[HSE06 on r2SCAN geometries] amorphous InGaZnO4 of low density (5.53 g/cm³), O atom (neighbours Ga at 1.80 Å (which has 4 O), Zn at 1.94 Å (4 O), In at 2.22 Å (6 O); 2.55 Å from the defect) at an O vacancy holding two H (charge +1; as two H on metals; the missing O was bonded to 2 In, 1 Ga and 1 Zn; nearest metals Ga at 1.7 Å, Zn at 2.0 Å, In at 2.6 Å, In at 2.9 Å and Ga at 3.1 Å) (remark: a learned potential made the glass; the structure isn't a minimum in HSE06; this form is never the stable one in HSE06): ¹⁷O isotropic hfcc = -18.6 MHz, ¹⁷O hyperfine principal value (smallest in magnitude) = -11.1 MHz, principal ¹⁷O HFCC (middle in magnitude) = -11.3 MHz, ¹⁷O hyperfine tensor eigenvalue of greatest magnitude = -33.4 MHz
[LAK on r2SCAN geometries] non-crystalline Ga2O3, O atom (neighbours Ga at 1.88 Å (which has 5 O), Ga at 1.91 Å (6 O), Ga at 1.94 Å (4 O); 2.69 Å from the defect) at an O vacancy (charge +1; the missing O was bonded to 3 Ga; nearest metals Ga at 1.7 Å, Ga at 1.7 Å, Ga at 2.5 Å, Ga at 3.1 Å and Ga at 3.1 Å) (remark: not checked against measurements; a learned potential made the glass; this form is never the stable one in HSE06): ¹⁷O isotropic hfcc = -113 MHz, ¹⁷O hyperfine principal value (smallest in magnitude) = -95.0 MHz, principal ¹⁷O HFCC (middle in magnitude) = -95.0 MHz, ¹⁷O hyperfine tensor eigenvalue of greatest magnitude = -148 MHz
[HSE06 on r2SCAN geometries] amorphous In-Ga-Zn-O (In:Ga:Zn = 1:3:6), O atom (neighbours Zn at 1.96 Å (which has 4 O), Zn at 1.97 Å (4 O), Zn at 1.98 Å (4 O), Zn at 2.10 Å (4 O); 2.47 Å from the defect) at interstitial H (charge 0; as H on metal; nearest metals Zn at 1.7 Å, In at 2.3 Å, Zn at 2.5 Å, Ga at 2.6 Å and Ga at 3.2 Å) (remark: a learned potential made the glass; the structure isn't a minimum in HSE06; this form is never the stable one in HSE06): ¹⁷O isotropic hfcc = -34.5 MHz, ¹⁷O hyperfine principal value (smallest in magnitude) = -21.1 MHz, principal ¹⁷O HFCC (middle in magnitude) = -21.3 MHz, ¹⁷O hyperfine tensor eigenvalue of greatest magnitude = -61.2 MHz